Crystal; Symmetry; Functional; Result
monoclinic In₂Li₂GeS₆(111) slab; Cc, no. 9; r2SCAN+rVV10; γ_surf 0.52 J/m2
orthorhombic AuPd₂Ti₂; Cmcm, no. 63; PBEsol; "modulus of rigidity 59 GPa; Young's modulus of elasticity 160 GPa"